Simulation summary

Formula; Case; Method; Remark; Result
silyl-transfer reaction RhCl(PF3)2 + Si2H6 → Rh(SiH3)(PF3)2 + SiH3Cl in the gas phase; -; transition-state theory with Eckart tunneling on ωB97M-V//ωB97X-D3(BJ); "not checked against measurements; in ωB97M-V at 300 °C it's limited by collisions, so only an upper bound; a far lower saddle may exist; overstated, as the saddle lies below the reactants"; "decadic logarithm of the reaction rate constant in cm³ per molecule per second at 100 °C in the high-pressure limit -9.5; decadic logarithm of the reaction rate constant in cm³ per molecule per second at 200 °C in the high-pressure limit -9.5; decadic logarithm of the reaction rate constant in cm³ per molecule per second at 300 °C in the high-pressure limit -9.4; decadic logarithm of the reaction rate constant in cm³ per molecule per second at 400 °C in the high-pressure limit -9.5"
the gas-phase reaction CH3CH2OH + SiF(OSiH3)3 → HF + Si(OSiH3)3(OCH2CH3); "second reactant: a molecular model of a fluoride; surface modeled: silica"; transition-state theory with Eckart tunneling on PW6B95-D3(BJ)//ωB97X-D3(BJ); not checked against measurements; "decadic logarithm of the reaction rate constant in cm³ per molecule per second at 100 °C in the high-pressure limit -27.4; decadic logarithm of the reaction rate constant in cm³ per molecule per second at 200 °C in the high-pressure limit -25.1; decadic logarithm of the reaction rate constant in cm³ per molecule per second at 300 °C in the high-pressure limit -23.5; decadic logarithm of the reaction rate constant in cm³ per molecule per second at 400 °C in the high-pressure limit -22.3"
exchange reaction RhCl3(g) + BH3(g) → RhHCl2(g) + BH2Cl(g); -; transition-state theory with Eckart tunneling on ωB97M-V//ωB97X-D3(BJ); "not checked against measurements; in ωB97M-V at 300 °C it's limited by collisions, so only an upper bound; a ground state's spin is unsure; part of the path wasn't followed, so the barrier may be higher; needs a change of spin, so may be far slower; overstated, as the saddle lies below the reactants"; "base-10 logarithm of the bimolecular rate constant in cm³ molecule⁻¹ s⁻¹ for the singlet path at 100 °C in the high-pressure limit -9.2; base-10 logarithm of the bimolecular rate constant in cm³ molecule⁻¹ s⁻¹ for the singlet path at 200 °C in the high-pressure limit -9.2; base-10 logarithm of the bimolecular rate constant in cm³ molecule⁻¹ s⁻¹ for the singlet path at 300 °C in the high-pressure limit -9.1; base-10 logarithm of the bimolecular rate constant in cm³ molecule⁻¹ s⁻¹ for the singlet path at 400 °C in the high-pressure limit -9.1"
gas-phase reaction CH3CH2SH + SiH(NH2)3 → H2 + Si(NH2)3(SCH2CH3); "second reactant: a molecular model of a hydride on nitride; surface modeled: silicon nitride"; transition-state theory with Eckart tunneling on PW6B95-D3(BJ)//ωB97X-D3(BJ); not checked against measurements; "decadic logarithm of the reaction rate constant in cm³ per molecule per second at 100 °C in the high-pressure limit -36.0; decadic logarithm of the reaction rate constant in cm³ per molecule per second at 200 °C in the high-pressure limit -31.8; decadic logarithm of the reaction rate constant in cm³ per molecule per second at 300 °C in the high-pressure limit -29.0; decadic logarithm of the reaction rate constant in cm³ per molecule per second at 400 °C in the high-pressure limit -27.0"
gas-phase reaction Ru(cymene) + Si(OH)4 → RuH(OSi(OH)3)(cymene); "second reactant: a molecular model of a silanol, in a model with no Si-H; surface modeled: silica; cymene: p-cymene"; transition-state theory with Eckart tunneling on PW6B95-D3(BJ)//ωB97X-D3(BJ) (ωB97X-V for some structures); "not checked against measurements; another of the model's groups binds in the highest saddle, which may lie too low; needs a change of spin, so may be far slower; overstated, as the saddle lies below the reactants"; "base-10 logarithm of the bimolecular rate constant in cm³ molecule⁻¹ s⁻¹ for the singlet path at 100 °C in the high-pressure limit -12.4; base-10 logarithm of the bimolecular rate constant in cm³ molecule⁻¹ s⁻¹ for the singlet path at 200 °C in the high-pressure limit -13.5; base-10 logarithm of the bimolecular rate constant in cm³ molecule⁻¹ s⁻¹ for the singlet path at 300 °C in the high-pressure limit -14.1; base-10 logarithm of the bimolecular rate constant in cm³ molecule⁻¹ s⁻¹ for the singlet path at 400 °C in the high-pressure limit -14.5"
gas-phase reaction Hf(CH3O)3Cp + Si(NH2)4 → Hf(CH3O)2(NH2)Cp + Si(NH2)3(OCH3); "second reactant: a molecular model of an amino group; surface modeled: silicon nitride"; transition-state theory with Eckart tunneling on r2SCAN-D4//ωB97X-D3(BJ); "not checked against measurements; another of the model's groups binds in the highest saddle, which may lie too low; overstated, as the saddle lies below the reactants"; "decadic logarithm of the reaction rate constant in cm³ per molecule per second at 100 °C in the high-pressure limit -17.0; decadic logarithm of the reaction rate constant in cm³ per molecule per second at 200 °C in the high-pressure limit -17.0; decadic logarithm of the reaction rate constant in cm³ per molecule per second at 300 °C in the high-pressure limit -17.0; decadic logarithm of the reaction rate constant in cm³ per molecule per second at 400 °C in the high-pressure limit -16.9"
the gas-phase protolysis Rh(CH2CHCH2)3 + HN(CH3)2 → Rh(CH2CHCH2)2(N(CH3)2) + CH3CHCH2; -; transition-state theory with Eckart tunneling on ωB97M-V//ωB97X-D3(BJ); this method missed its lab check on rates; "decadic logarithm of the reaction rate constant in cm³ per molecule per second at 100 °C in the high-pressure limit -27.3; decadic logarithm of the reaction rate constant in cm³ per molecule per second at 200 °C in the high-pressure limit -24.9; decadic logarithm of the reaction rate constant in cm³ per molecule per second at 300 °C in the high-pressure limit -23.2; decadic logarithm of the reaction rate constant in cm³ per molecule per second at 400 °C in the high-pressure limit -22.0"
silyl-transfer reaction Ga(CH3)3 + SiHCl3 → Ga(SiCl3)(CH3)2 + CH4 in the gas phase; -; transition-state theory with Eckart tunneling on ωB97M-V//ωB97X-D3(BJ); not checked against measurements; "decadic logarithm of the reaction rate constant in cm³ per molecule per second at 100 °C in the high-pressure limit -33.1; decadic logarithm of the reaction rate constant in cm³ per molecule per second at 200 °C in the high-pressure limit -29.3; decadic logarithm of the reaction rate constant in cm³ per molecule per second at 300 °C in the high-pressure limit -26.7; decadic logarithm of the reaction rate constant in cm³ per molecule per second at 400 °C in the high-pressure limit -24.9"
the gas-phase ligand exchange TiF4 + SiH(CH3)3 → TiHF3 + SiF(CH3)3; -; transition-state theory with Eckart tunneling on CCSD(T)//ωB97X-D3(BJ); "not checked against measurements; its basis overbinds saddles with such heavy atoms, so the barrier is probably too low"; "decadic logarithm of the reaction rate constant in cm³ per molecule per second at 100 °C in the high-pressure limit -26.5; decadic logarithm of the reaction rate constant in cm³ per molecule per second at 200 °C in the high-pressure limit -23.9; decadic logarithm of the reaction rate constant in cm³ per molecule per second at 300 °C in the high-pressure limit -22.1; decadic logarithm of the reaction rate constant in cm³ per molecule per second at 400 °C in the high-pressure limit -20.9"
gas-phase abstraction Rh(EtCp)(chd) + H → Rh(cyclo[C(CH2CH2)CHCHCHCH])(chd) + H2; chd: 1,3-cyclohexadiene; transition-state theory with Eckart tunneling on PW6B95-D3(BJ)//ωB97X-D3(BJ); "not checked against measurements; the pair may be trapped as a complex"; "decadic logarithm of the reaction rate constant in cm³ per molecule per second at 100 °C in the high-pressure limit -15.1; decadic logarithm of the reaction rate constant in cm³ per molecule per second at 200 °C in the high-pressure limit -14.3; decadic logarithm of the reaction rate constant in cm³ per molecule per second at 300 °C in the high-pressure limit -13.7; decadic logarithm of the reaction rate constant in cm³ per molecule per second at 400 °C in the high-pressure limit -13.2"
exchange reaction Nb(CH3O)5(g) + SiH2Cl2(g) → Nb(CH3O)4Cl(g) + SiH2ClOCH3(g); -; transition-state theory with Eckart tunneling on ωB97M-V//ωB97X-D3(BJ); "not checked against measurements; a lower saddle may exist; overstated, as the saddle lies below the reactants"; "decadic logarithm of the reaction rate constant in cm³ per molecule per second at 100 °C in the high-pressure limit -14.2; decadic logarithm of the reaction rate constant in cm³ per molecule per second at 200 °C in the high-pressure limit -14.6; decadic logarithm of the reaction rate constant in cm³ per molecule per second at 300 °C in the high-pressure limit -14.9; decadic logarithm of the reaction rate constant in cm³ per molecule per second at 400 °C in the high-pressure limit -15.0"
gas-phase reaction HfCp2Cl2 + C6H5OH → Hf(OC6H5)Cp2Cl + HCl; "second reactant: a molecular model of a phenolic hydroxyl; surface modeled: an oxidised carbon mask, or a resist"; transition-state theory with Eckart tunneling on PBE0-D3(BJ)//ωB97X-D3(BJ); not checked against measurements; "decadic logarithm of the reaction rate constant in cm³ per molecule per second at 100 °C in the high-pressure limit -19.7; decadic logarithm of the reaction rate constant in cm³ per molecule per second at 200 °C in the high-pressure limit -19.1; decadic logarithm of the reaction rate constant in cm³ per molecule per second at 300 °C in the high-pressure limit -18.7; decadic logarithm of the reaction rate constant in cm³ per molecule per second at 400 °C in the high-pressure limit -18.4"
exchange reaction WF6(g) + AlH3(g) → WHF5(g) + AlH2F(g); -; transition-state theory with Eckart tunneling on ωB97M-V//ωB97X-D3(BJ); "not checked against measurements; overstated, as the saddle lies below the reactants; the pair may be trapped as a complex"; "decadic logarithm of the reaction rate constant in cm³ per molecule per second at 100 °C in the high-pressure limit -13.2; decadic logarithm of the reaction rate constant in cm³ per molecule per second at 200 °C in the high-pressure limit -13.0; decadic logarithm of the reaction rate constant in cm³ per molecule per second at 300 °C in the high-pressure limit -12.8; decadic logarithm of the reaction rate constant in cm³ per molecule per second at 400 °C in the high-pressure limit -12.7"
the gas-phase oxidative addition Rh(CH2CHCH2)(CO) + Si2H6 → Rh(CH2CHCH2)(SiH3)2(CO); -; transition-state theory with Eckart tunneling on PBE0-D3(BJ)//ωB97X-D3(BJ); "the same calculation in ωB97M-V missed its lab check on rates; in ωB97M-V at 300 °C it's limited by collisions, so only an upper bound; overstated, as the saddle lies below the reactants; may be far slower at low pressure"; "decadic logarithm of the reaction rate constant in cm³ per molecule per second at 100 °C in the high-pressure limit -9.5; decadic logarithm of the reaction rate constant in cm³ per molecule per second at 200 °C in the high-pressure limit -9.4; decadic logarithm of the reaction rate constant in cm³ per molecule per second at 300 °C in the high-pressure limit -9.4; decadic logarithm of the reaction rate constant in cm³ per molecule per second at 400 °C in the high-pressure limit -9.4"
silyl-transfer reaction Al(C2H5)3 + Si2H6 → Al(C2H5)2(SiH3) + SiH3CH2CH3 in the gas phase; -; transition-state theory with Eckart tunneling on PBE0-D3(BJ)//ωB97X-D3(BJ); not checked against measurements; "decadic logarithm of the reaction rate constant in cm³ per molecule per second at 100 °C in the high-pressure limit -29.6; decadic logarithm of the reaction rate constant in cm³ per molecule per second at 200 °C in the high-pressure limit -26.5; decadic logarithm of the reaction rate constant in cm³ per molecule per second at 300 °C in the high-pressure limit -24.5; decadic logarithm of the reaction rate constant in cm³ per molecule per second at 400 °C in the high-pressure limit -23.0"
the gas-phase silylation Ti(N(CH3)2)3Cp + Si2H6 → Ti(N(CH3)2)2(SiH3)Cp + SiH3N(CH3)2; -; transition-state theory with Eckart tunneling on PW6B95-D3(BJ)//ωB97X-D3(BJ); not checked against measurements; "decadic logarithm of the reaction rate constant in cm³ per molecule per second at 100 °C in the high-pressure limit -32.0; decadic logarithm of the reaction rate constant in cm³ per molecule per second at 200 °C in the high-pressure limit -29.0; decadic logarithm of the reaction rate constant in cm³ per molecule per second at 300 °C in the high-pressure limit -27.0; decadic logarithm of the reaction rate constant in cm³ per molecule per second at 400 °C in the high-pressure limit -25.6"
vapor-phase conversion of TiBr4 to Ti(CH3CH(CH3)O)Br3 by protonolysis with CH3CH(CH3)OH (byproduct HBr); -; transition-state theory with Eckart tunneling on ωB97M-V//ωB97X-D3(BJ); this method missed its lab check on rates; "decadic logarithm of the reaction rate constant in cm³ per molecule per second at 100 °C in the high-pressure limit -16.5; decadic logarithm of the reaction rate constant in cm³ per molecule per second at 200 °C in the high-pressure limit -16.2; decadic logarithm of the reaction rate constant in cm³ per molecule per second at 300 °C in the high-pressure limit -15.9; decadic logarithm of the reaction rate constant in cm³ per molecule per second at 400 °C in the high-pressure limit -15.7"
the gas-phase oxidative addition Ru(cymene) + NH3 → RuH(cymene)(NH2); cymene: p-cymene; transition-state theory with Eckart tunneling on PBE0-D3(BJ)//ωB97X-D3(BJ) (ωB97X-V for some structures); "the same calculation in ωB97M-V missed its lab check on rates; needs a change of spin, so may be far slower; may be far slower at low pressure"; "log₁₀ k∞ at 100 °C (triplet PES, k∞ in cm³ molec⁻¹ s⁻¹) -13.9; log₁₀ k∞ at 200 °C (triplet PES, k∞ in cm³ molec⁻¹ s⁻¹) -13.8; log₁₀ k∞ at 300 °C (triplet PES, k∞ in cm³ molec⁻¹ s⁻¹) -13.7; log₁₀ k∞ at 400 °C (triplet PES, k∞ in cm³ molec⁻¹ s⁻¹) -13.6"
gas-phase ligand exchange WH2Cp2 + Al(CH3)2Cl → WHCp2Cl + AlH(CH3)2; -; transition-state theory with Eckart tunneling on ωB97M-V//ωB97X-D3(BJ); not checked against measurements; "decadic logarithm of the reaction rate constant in cm³ per molecule per second at 100 °C in the high-pressure limit -30.4; decadic logarithm of the reaction rate constant in cm³ per molecule per second at 200 °C in the high-pressure limit -27.3; decadic logarithm of the reaction rate constant in cm³ per molecule per second at 300 °C in the high-pressure limit -25.3; decadic logarithm of the reaction rate constant in cm³ per molecule per second at 400 °C in the high-pressure limit -23.8"
the gas-phase protolysis IrF6 + (CH3)3CNH2 → Ir((CH3)3CNH)F5 + HF; -; transition-state theory with Eckart tunneling on PBE0-D3(BJ)//ωB97X-D3(BJ); "the same calculation in ωB97M-V missed its lab check on rates; needs a change of spin, so may be far slower; strong spin-orbit coupling is left out"; "log10 of the high-pressure-limit rate constant (cm³ molecule⁻¹ s⁻¹) at 100 °C on the quartet surface -21.2; log10 of the high-pressure-limit rate constant (cm³ molecule⁻¹ s⁻¹) at 200 °C on the quartet surface -19.5; log10 of the high-pressure-limit rate constant (cm³ molecule⁻¹ s⁻¹) at 300 °C on the quartet surface -18.3; log10 of the high-pressure-limit rate constant (cm³ molecule⁻¹ s⁻¹) at 400 °C on the quartet surface -17.5"
bimolecular gas-phase abstraction step O + SiH(CH3)3 → SiH(CH2)(CH3)2 + OH; -; transition-state theory with Eckart tunneling on CCSD(T)//ωB97X-D3(BJ); this method's rates of abstraction were about tenfold off measurements; "decadic logarithm of the reaction rate constant in cm³ per molecule per second at 100 °C in the high-pressure limit -15.6; decadic logarithm of the reaction rate constant in cm³ per molecule per second at 200 °C in the high-pressure limit -14.9; decadic logarithm of the reaction rate constant in cm³ per molecule per second at 300 °C in the high-pressure limit -14.3; decadic logarithm of the reaction rate constant in cm³ per molecule per second at 400 °C in the high-pressure limit -13.9"
exchange reaction SiHCl3(g) + SiH3N(CH3)2(g) → SiCl3N(CH3)2(g) + SiH4(g); -; transition-state theory with Eckart tunneling on r2SCAN-D4//ωB97X-D3(BJ); "not checked against measurements; part of the path wasn't followed, so the barrier may be higher"; "decadic logarithm of the reaction rate constant in cm³ per molecule per second at 100 °C in the high-pressure limit -26.8; decadic logarithm of the reaction rate constant in cm³ per molecule per second at 200 °C in the high-pressure limit -24.5; decadic logarithm of the reaction rate constant in cm³ per molecule per second at 300 °C in the high-pressure limit -23.0; decadic logarithm of the reaction rate constant in cm³ per molecule per second at 400 °C in the high-pressure limit -21.9"
the gas-phase silylation Al(CH3)2Cl + SiH2Cl2 → Al(SiHCl2)(CH3)2 + HCl; -; transition-state theory with Eckart tunneling on ωB97M-V//ωB97X-D3(BJ); not checked against measurements; "decadic logarithm of the reaction rate constant in cm³ per molecule per second at 100 °C in the high-pressure limit -38.5; decadic logarithm of the reaction rate constant in cm³ per molecule per second at 200 °C in the high-pressure limit -33.4; decadic logarithm of the reaction rate constant in cm³ per molecule per second at 300 °C in the high-pressure limit -30.1; decadic logarithm of the reaction rate constant in cm³ per molecule per second at 400 °C in the high-pressure limit -27.7"
the gas-phase ligand exchange MoBr4 + AlH3 → MoHBr3 + AlH2Br; -; transition-state theory with Eckart tunneling on PW6B95-D3(BJ)//ωB97X-D3(BJ); "not checked against measurements; in ωB97M-V at 300 °C it's limited by collisions, so only an upper bound; part of the path wasn't followed, so the barrier may be higher; overstated, as the saddle lies below the reactants"; "decadic logarithm of the reaction rate constant in cm³ per molecule per second at 100 °C in the high-pressure limit -9.4; decadic logarithm of the reaction rate constant in cm³ per molecule per second at 200 °C in the high-pressure limit -9.3; decadic logarithm of the reaction rate constant in cm³ per molecule per second at 300 °C in the high-pressure limit -9.3; decadic logarithm of the reaction rate constant in cm³ per molecule per second at 400 °C in the high-pressure limit -9.3"